Computed values

gaseous Ru(allyl)I (name: (allyl)iodoruthenium) was studied in binary-encounter-Bethe (BEB) theory on Hartree-Fock orbitals with an ωB97M-V threshold (remark: not checked against measurements; Hartree-Fock's electronic state may differ from DFT's), where its electron-impact total ionization cross section (TICS) at 10 eV equals 0.796 Å², its electron-impact total ionization cross section (TICS) at 12 eV equals 2.28 Å², its electron-impact total ionization cross section (TICS) at 15 eV equals 4.79 Å², its electron-impact total ionization cross section (TICS) at 20 eV equals 8.56 Å², its electron-impact total ionization cross section (TICS) at 30 eV equals 13.5 Å² and its electron-impact total ionization cross section (TICS) at 50 eV equals 17.1 Å². Within binary-encounter-Bethe (BEB) theory on Hartree-Fock orbitals with an ωB97M-V threshold, gaseous InMe3(C2H4) (name: (ethylene)trimethylindium) (remark: not checked against measurements) is found to have an electron-impact total ionization cross section (TICS) at 10 eV of 0.459 Å², an electron-impact total ionization cross section (TICS) at 12 eV of 1.32 Å², an electron-impact total ionization cross section (TICS) at 15 eV of 3.02 Å², an electron-impact total ionization cross section (TICS) at 20 eV of 7.17 Å², an electron-impact total ionization cross section (TICS) at 30 eV of 12.9 Å² and an electron-impact total ionization cross section (TICS) at 50 eV of 17.8 Å². Within binary-encounter-Bethe (BEB) theory on Hartree-Fock orbitals with an ωB97M-V threshold, gaseous Si(nPr)Cl (name: chloro(propyl)silicon) (remark: not checked against measurements) is found to have an electron-impact total ionization cross section (TICS) at 10 eV of 0.350 Å², an electron-impact total ionization cross section (TICS) at 12 eV of 0.847 Å², an electron-impact total ionization cross section (TICS) at 15 eV of 2.33 Å², an electron-impact total ionization cross section (TICS) at 20 eV of 5.69 Å², an electron-impact total ionization cross section (TICS) at 30 eV of 10.4 Å² and an electron-impact total ionization cross section (TICS) at 50 eV of 14.0 Å². gaseous PCl2(NHMe) (name: dichloro(methylamino)phosphine) was studied in binary-encounter-Bethe (BEB) theory on Hartree-Fock orbitals with an ωB97M-V threshold (remark: not checked against measurements), where its electron-impact total ionization cross section (TICS) at 10 eV equals 0.0180 Å², its electron-impact total ionization cross section (TICS) at 12 eV equals 0.414 Å², its electron-impact total ionization cross section (TICS) at 15 eV equals 1.84 Å², its electron-impact total ionization cross section (TICS) at 20 eV equals 5.02 Å², its electron-impact total ionization cross section (TICS) at 30 eV equals 9.59 Å² and its electron-impact total ionization cross section (TICS) at 50 eV equals 13.4 Å². Within binary-encounter-Bethe (BEB) theory on Hartree-Fock orbitals with an ωB97M-V threshold, gaseous SnH2I (name: dihydridoiodotin) (remark: not checked against measurements) is found to have an electron-impact total ionization cross section (TICS) at 10 eV of 0.293 Å², an electron-impact total ionization cross section (TICS) at 12 eV of 1.33 Å², an electron-impact total ionization cross section (TICS) at 15 eV of 3.43 Å², an electron-impact total ionization cross section (TICS) at 20 eV of 6.16 Å², an electron-impact total ionization cross section (TICS) at 30 eV of 9.12 Å² and an electron-impact total ionization cross section (TICS) at 50 eV of 10.5 Å². gaseous IrMeCl3 (name: trichloro(methyl)iridium) was studied in binary-encounter-Bethe (BEB) theory on Hartree-Fock orbitals with an ωB97M-V threshold (remark: not checked against measurements; Hartree-Fock's electronic state may differ from DFT's), where its electron-impact total ionization cross section (TICS) at 10 eV equals 0.0360 Å², its electron-impact total ionization cross section (TICS) at 12 eV equals 0.245 Å², its electron-impact total ionization cross section (TICS) at 15 eV equals 1.67 Å², its electron-impact total ionization cross section (TICS) at 20 eV equals 5.44 Å², its electron-impact total ionization cross section (TICS) at 30 eV equals 10.8 Å² and its electron-impact total ionization cross section (TICS) at 50 eV equals 15.4 Å². gaseous WEtCl5 (name: pentachloro(ethyl)tungsten) was studied in binary-encounter-Bethe (BEB) theory on Hartree-Fock orbitals with an ωB97M-V threshold (remark: not checked against measurements; Hartree-Fock's electronic state may differ from DFT's), where its electron-impact total ionization cross section (TICS) at 10 eV equals 0.00455 Å², its electron-impact total ionization cross section (TICS) at 12 eV equals 0.294 Å², its electron-impact total ionization cross section (TICS) at 15 eV equals 2.33 Å², its electron-impact total ionization cross section (TICS) at 20 eV equals 8.01 Å², its electron-impact total ionization cross section (TICS) at 30 eV equals 16.0 Å² and its electron-impact total ionization cross section (TICS) at 50 eV equals 22.7 Å². Within binary-encounter-Bethe (BEB) theory on Hartree-Fock orbitals with an ωB97M-V threshold, gaseous VCl3(NHMe) (name: trichloro(methylamido)vanadium) (remark: not checked against measurements; its ionization threshold is unsure; Hartree-Fock's electronic state may differ from DFT's) is found to have an electron-impact total ionization cross section (TICS) at 10 eV of 0.0664 Å², an electron-impact total ionization cross section (TICS) at 12 eV of 0.279 Å², an electron-impact total ionization cross section (TICS) at 15 eV of 2.17 Å², an electron-impact total ionization cross section (TICS) at 20 eV of 5.96 Å², an electron-impact total ionization cross section (TICS) at 30 eV of 11.3 Å² and an electron-impact total ionization cross section (TICS) at 50 eV of 15.7 Å². gaseous HCS (name: thioformyl radical) was studied in binary-encounter-Bethe (BEB) theory on Hartree-Fock orbitals with an ωB97M-V threshold (remark: not checked against measurements), where its electron-impact total ionization cross section (TICS) at 10 eV equals 0.182 Å², its electron-impact total ionization cross section (TICS) at 12 eV equals 0.474 Å², its electron-impact total ionization cross section (TICS) at 15 eV equals 1.23 Å², its electron-impact total ionization cross section (TICS) at 20 eV equals 2.56 Å², its electron-impact total ionization cross section (TICS) at 30 eV equals 4.31 Å² and its electron-impact total ionization cross section (TICS) at 50 eV equals 5.60 Å². gaseous BCl2(dmae) (name: dichloro(2-dimethylaminoethoxy)borane) was studied in binary-encounter-Bethe (BEB) theory on Hartree-Fock orbitals with an ωB97M-V threshold (remark: not checked against measurements), where its electron-impact total ionization cross section (TICS) at 10 eV equals 0.0270 Å², its electron-impact total ionization cross section (TICS) at 12 eV equals 0.454 Å², its electron-impact total ionization cross section (TICS) at 15 eV equals 2.21 Å², its electron-impact total ionization cross section (TICS) at 20 eV equals 6.41 Å², its electron-impact total ionization cross section (TICS) at 30 eV equals 13.2 Å² and its electron-impact total ionization cross section (TICS) at 50 eV equals 19.3 Å². gaseous RuCpEt(CO)2 (name: dicarbonyl(cyclopentadienyl)(ethyl)ruthenium) was studied in binary-encounter-Bethe (BEB) theory on Hartree-Fock orbitals with an ωB97M-V threshold (remark: not checked against measurements; Hartree-Fock's electronic state may differ from DFT's), where its electron-impact total ionization cross section (TICS) at 10 eV equals 0.449 Å², its electron-impact total ionization cross section (TICS) at 12 eV equals 1.42 Å², its electron-impact total ionization cross section (TICS) at 15 eV equals 3.47 Å², its electron-impact total ionization cross section (TICS) at 20 eV equals 8.29 Å², its electron-impact total ionization cross section (TICS) at 30 eV equals 16.4 Å² and its electron-impact total ionization cross section (TICS) at 50 eV equals 23.6 Å². Within binary-encounter-Bethe (BEB) theory on Hartree-Fock orbitals with an ωB97M-V threshold, gaseous PtO (name: platinum monoxide) (remark: not checked against measurements; Hartree-Fock's electronic state may differ from DFT's) is found to have an electron-impact total ionization cross section (TICS) at 10 eV of 0.0303 Å², an electron-impact total ionization cross section (TICS) at 12 eV of 0.349 Å², an electron-impact total ionization cross section (TICS) at 15 eV of 1.39 Å², an electron-impact total ionization cross section (TICS) at 20 eV of 2.96 Å², an electron-impact total ionization cross section (TICS) at 30 eV of 5.11 Å² and an electron-impact total ionization cross section (TICS) at 50 eV of 6.88 Å².